surface reaction SiH2Br_ads → SiHBr_ads + H_ads on single-crystal Mo(321) | harmonic transition-state theory on RPBE//rev-vdW-DF2 (remark: the saddle has no imaginary mode on a rigid slab) | log10 of the forward rate constant in s⁻¹ (200 °C) 12.4 | log10 of the forward rate constant in s⁻¹ (300 °C) 12.4 | log10 of the forward rate constant in s⁻¹ (400 °C) 12.4 | log10 of the backward rate constant in s⁻¹ (300 °C, per site at unit coverages) 5.3
Si(100)-(2×1):Cl with one Cl per dimer Si atom, one impact of a neutral 5 eV Cl atom, incident along the normal, aimed at a point 0.1 Å from the highest Si atom, on a line that passes 0.75 Å from Cl 1.9 Å above the top and 0.10 Å from Si at the top, slab at 0 K, depths below the host's highest atom, negative above it | r2SCAN molecular dynamics (remark: one trajectory, not a mean) | gain in potential energy (at 88.4 fs) 1.14 eV | gain in potential energy (at 129.9 fs) 3.27 eV | gain in potential energy (at 171.9 fs) 3.23 eV | gain in potential energy (at 213.7 fs) 1.46 eV | gain in potential energy (at 285.3 fs) 1.57 eV | gain in potential energy (at 324.3 fs) 2.05 eV
amorphous indium gallium oxide with an atomic In:Ga ratio of 3:1, O atom (bonded to 4 In; 3.94 Å from the defect) at an O vacancy (charge 0; the missing O was bonded to 1 In and 2 Ga; nearest metals Ga at 1.5 Å, In at 1.9 Å, Ga at 2.4 Å, Ga at 2.7 Å and Ga at 3.5 Å) | DFT (r2SCAN) (remark: not checked against measurements; a learned potential made the glass; with the core hole its sign may differ) | initial-state O 1s binding-energy shift (relative to its element's mean in the defect-free film) -0.51 eV | initial-state O 1s binding-energy shift (relative to the same atom without the defect) -0.23 eV
amorphous Si3N4, surface groups: 4.3 NH2/nm² + 4.3 NH/nm², W(CO)6 adsorbed, 1.16 nm² surface unit cell | optB88-vdW//r2SCAN+rVV10 (remark: not checked against measurements; one patch of a glass that a learned potential made; the slab has a lower form) | molecular adsorption energy (negative if bound) -0.68 eV
α-quartz SiO2(0001) with 9.7 geminal silanols per nm², ordered monolayer of the aminosilane C15H35NOSi (O-H* + R-SiMe2(NMe2) → O-SiMe2R* + HNMe2, R = 11-hydroxyundecyl), 2.44 molecules per nm², 2 per cell | rev-vdW-DF2 | number of gauche bonds in the tails 1 per cell | mean number of bonds to the surface 1 per molecule | mean bond length from the molecule's Si to the surface's O 1.70 Å
LaPd2Si2 (I4/mmm), (100) single crystal, in-plane transport perpendicular to [010], fully diffuse surface scattering (p = 0) | r2SCAN + a Boltzmann size-effect model (remark: not checked against measurements; its bulk resistivity comes from a calculation that missed its lab check) | square-wire resistivity at 295 K (5 nm wide) 21.8 μΩ cm | square-wire resistivity at 295 K (10 nm wide) 16.2 μΩ cm | square-wire resistivity at 295 K (20 nm wide) 13.3 μΩ cm
the gas-phase dissociative electron attachment e⁻ + Rh(MeCp)(C4H6) → Rh(C4H6)⁻ + MeCp, ligand: butadiene | PBE0-D3(BJ)//ωB97X-D3(BJ) (remark: not checked against measurements; a ground state's spin is unsure) | thermochemical threshold energy at 0 K 3.88 eV
perovskite SrTiO3 with 3 Ba for Sr in 4 formula units, lowest arrangement found, (110) film at -2% biaxial strain, space group Pmm2, pseudocubic axes a ≤ b | r2SCAN+rVV10 (remark: this method missed its lab check; for one orientation of the dopants; the cell is polar, so this may be a frozen ferroelectric's response; r2SCAN+rVV10 missed a lab check of how strain shifts anatase's soft mode; omits the quantum motion that keeps real SrTiO3 non-polar) | soft-mode frequency along a 191 cm-1 | soft-mode frequency along b 191 cm-1 | soft-mode frequency along c 114 cm-1 | soft-mode share of the ionic permittivity along a 0.17 | soft-mode share of the ionic permittivity along b 0.17 | soft-mode share of the ionic permittivity along c 0.17